First-principles data

Ru(0001), with a full layer of H in fcc hollows versus methylated amorphous SiO2 (a model of SiOCH), with 2.8 Si-CH3 and 1.4 OH per nm², initial uptake of bis(ethylcyclopentadienyl)ruthenium with no inhibitor, at 10 Pa precursor by transition-state theory on rev-vdW-DF2//r2SCAN+rVV10 (no better than guessing on published processes) (remark: this method missed its lab check on sticking probabilities; first steps on ideal surfaces, not a film's selectivity; one patch of a glass that a learned potential made; the slab may have a lower form; this approach missed its lab check on selectivity; uptake on H-covered Ru may be too high; uptake on SiOCH may be too high) => log10 of the uptake rate on H-covered Ru over that on SiOCH (250 °C) 4.6, log10 of the uptake rate on H-covered Ru over that on SiOCH (350 °C) 3.2